Calculated properties

hydroxylated hexagonal-phase La2O3 (0001) (OH coverage = 10.0 nm⁻²), reaction O-AlMeCl* + H2O → O-AlCl(OH)* + CH4 (co-reactant's ligand exchange; following O-H* + AlMe2Cl → O-AlMeCl* + CH4; the grafted Al is bonded to one O and one OH of the surface), lateral cell area of 1.20 nm² | r²SCAN+rVV10 (remark: this method missed its lab check on barriers; a higher saddle may lie on the way; the barrier may be largely the molecule's release from another site; the saddle covers only a later part of the step) | transition-state energy relative to the adsorbed state 1.23 eV | ΔE_TS with reactants at infinite separation as reference 0.30 eV
Sn interstitial in a-LaAlO3, q = +3, ensemble mean over amorphous models, lowest-energy site in each | DFT (r2SCAN) (remark: a learned potential made the glass) | q_Bader(Sn) 1.89 e | N↑ − N↓ 1 Bohr magnetons
Si(111), with one H on each top Si atom, then modified (added HCl: 5.2 per nm²), recoil ejection of SiHCl2 from the surface, kick along the outward normal to the group SiHCl2 as a whole, which has 1 Si-Si bond to the surface and whose Si lies 2.82 Å below the highest atom, 1.15 nm² cell at 0 K, one trajectory after a recoil of 4.954 eV | r²SCAN molecular dynamics | Δz of SiHCl2 at 346.19 fs 3.51 Å | Δz of SiHCl2 at 477.92 fs 4.01 Å
β-Si3N4(0001) with 6.0 OH and 6.0 NH per nm², band of the symmetric Hf-N stretch of N bonded to two C and Hf (mixed with the rock of CH3 bonded to N; symmetric N-C stretch of CH3 bonded to N; one mode per cell) at the reacting site after the step O-H* + Hf(NMe2)4 → O-Hf(NMe2)3* + HNMe2, 1.5 nm² cell | rev-vdW-DF2 (remark: such values missed their lab check in r2SCAN+rVV10; the product may have lower forms; less sure, as it couples to atoms that were held) | harmonic frequency ω 524 cm^-1
amorphous GeO2, reaction Ge-O + HBr → Ge-Br + H-O of one molecule with one Ge-O bond, at one 1.75 Å bond picked for a low transition state, with the attacked Ge bonded to 4 O, and the leaving O to 2 Ge at an angle of 127° to the bond | r²SCAN+rVV10 (remark: this method missed its lab check on reaction energies; a learned potential made the glass) | G(products) − G(reactants) at 25 °C with each gas at 1 bar -0.32 eV | G(products) − G(reactants) at 400 °C with each gas at 1 bar 0.24 eV | G(products) − G(reactants) at 900 °C with each gas at 1 bar 0.94 eV
a bilayer of H-MoSTe (S-Mo-Te from the bottom) on H-MoSTe (Te-Mo-S from the bottom) in AbA CbC stacking, sites lettered from the bottom, anions in capitals | optB86b-vdW (remark: not checked against measurements) | interlayer shear phonon frequency with the layers treated as rigid 19.1 cm^-1 | LB mode frequency (rigid-layer approximation) 28.6 cm^-1
Au interstitial in a-Ta40W35Si25, atom relaxed after insertion at the largest voids, unweighted mean over sites | PBEsol on r²SCAN geometries (remark: the same calculation in r2SCAN missed its lab check; a learned potential made the glass; other atoms move most in some hops; the glass settled further at some sites; single hops understate the barrier to diffusion) | migration barrier of the lowest-energy single hop, relative to its starting site 1.18 eV | E_sol(TS) of the lowest-barrier hop, ref. bulk Au 2.22 eV
reaction Ni(EtCp)2* → Ni(EtCp)* + (EtCp)* on Al/Ni-terminated NiAl(110) precovered with 11.0 H per nm², lateral cell area: 1.64 nm² | RPBE//rev-vdW-DF2 (remark: any barrier to entering the layer is left out) | TS energy vs. gas-phase reactant 1.60 eV
Si dangling bond (backed by three C) with added SH near the interface of Al2O3 on 4H-SiC(0001), 0.9 Å into the 4H-SiC from its (0001) silicon-face interface with Al2O3 (interface 1) | hybrid DFT (HSE06) (remark: one site in one model; the site was built around H, so may be tight; a lower structure may be missing; the passivant also bonds to other atoms; the passivant doesn't stay bonded at the defect; the defect moves or rebonds away from this site; its depth differs with its charge; not checked against measurements) | SH-radical binding energy (bound if >0), q = +1 before and after binding 0.25 eV | binding energy (positive if bound) relative to a free SH radical (Fermi level at the VBM of 4H-SiC) 0.97 eV
Si2Ti (Cmcm, orthorhombic), Co solute, element-rich limits at μ_i = μ_i(pure element) or where a vacancy formation energy reaches zero, other compounds neglected | PBEsol on r²SCAN geometries (remark: not checked against measurements) | equilibrium E_a for interstitial diffusion from the ground-state site, Ti-rich 4.46 eV | equilibrium E_a for interstitial diffusion from the ground-state site, Si-rich 3.70 eV
Ge4SeS3 (P-1), interstitial F, an ordered alloy | hybrid DFT (HSE06) | d_min(F–Ge), q = +1 1.74 Å | d_min(F–Ge), q = -1 2.06 Å
gas-phase Mo(CH3)Cl3···Al(CH3)3 adduct formed prior to ligand exchange to Mo(CH3)2Cl2 and Al(CH3)2Cl, S = 1 | ωB97X-D3(BJ) | Al–Cl separation for the bond created by the reaction 2.42 Å | MBO(Al–Cl) for the bond formed during the reaction 0.36